DFT results

[PBEsol] a single Rh adatom on Au(100) (remark: the same calculation in r2SCAN+rVV10 missed its lab check on barriers; the adatom is metastable, as it's lower once it enters or rearranges the surface; functionals disagree on its spin): lowest hopping diffusion barrier = 1.370 eV, barrier for replacement of a surface-layer atom by the adatom (exchange process) = 0.307 eV
[r2SCAN+rVV10] isolated P adatom on Rh(100) (remark: this method missed its lab check on barriers; the program warned about an electronic state): lowest hopping diffusion barrier = 1.421 eV
[PBEsol] a single Au adatom on Ag(111) under 1.5% of biaxial compression (remark: not checked against measurements): lowest hopping diffusion barrier = 0.079 eV